Simulation summary

| Compound | Symmetry | Case | Method | Result |
|---|---|---|---|---|
| Li2AgAuO2 | Fmmm | - | SevenNet-0 (machine-learned potential) | average volume per atom 14 Å^3/atom |
| NaKCl2 | P4/mmm | neutral K self-interstitial (K_i), periodic cell with 32 atoms | DFT-r2SCAN | largest host-atom relaxation distance 0.991 Å |
| Ga4AlP5 | R3m | (11-20) surface, 7.7 Å film | HSE03 | computed band-gap energy 1.7 eV |
| In2Al2P3As | Pm | - | PET-OMat-S+D3(BJ) (machine-learned potential) | ΔHf -0.3 eV per atom |
| orthorhombic PtSi | - | neutral Si-on-Pt antisite defect (SiPt), 32-atom cell, Pt-rich growth conditions | DFT-r2SCAN | defect formation energy 4.8 eV |
| TaWMo2P4 | Pmm2 | As incorporated on the P sublattice (AsP) (next to 2 Mo and 4 W), with 25% arsenic and -0.8% equibiaxial strain parallel to (001) in the ordered crystal's frame | rev-vdW-DF2 | electronic density of states near the Fermi level (within about 0.4 eV) 0.376 states/eV per atom |
| InAlS3 | Cm | - | DFT-PBEsol | average volume per atom 21 Å^3/atom |
| LiInSe2(010) surface | Pna2_1 | t_film = 17.1 Å | PBEsol+D3(BJ) | valence band maximum below the vacuum level 6.0 eV |
| ScInAl2O6 | R3 | - | DFT-PBE | me* 0.41 mₑ |
| Ta3ZrNb2Sn2 | Pmm2 | - | PET-MAD-S 1.6 (machine-learned potential) | G_Hill 56.79 GPa; E_VRH 150.0 GPa; maximum zone-centre vibrational frequency of the computational cell 229.5 cm^-1; mixing energy relative to Ta3Nb3Sn2 and Ta3Zr3Sn2 in the Pmm2 structure 10.12 meV atom⁻¹ |
| A15 Nb3Pb | Pm-3n | neutral interstitial H atom (H_i), 32-atom cell, Pb-rich growth conditions | MACE-MPA-0 (machine-learned potential) | defect formation energy -0.1 eV |
| ZrV2CN2(11-20) surface | P3m1 | t_film = 7.6 Å | PW91 | electronic density of states near the Fermi level (within about 0.2 eV) 0.504 states/eV per atom |
| Al3As2P | Cc | - | GFN1-xTB (tight binding) | average volume per atom 21 Å^3/atom |
| HfZr2S2Se4 | P3m1 | P incorporated on the Se sublattice (PSe) (site 3 of 4), 1 of 16 replaced | PET-MAD-S 1.6+D3(BJ) (machine-learned potential) | ΔE_sub 2.1 eV |
| MgCd2S3 | Imm2 | - | DFT-PBE | computed smallest direct gap 1.702 eV |
| Sr2HfTiO6 | I4/m | - | DFT-PBE | length of lattice vector a 5.660 Å; c-axis length 8.116 Å |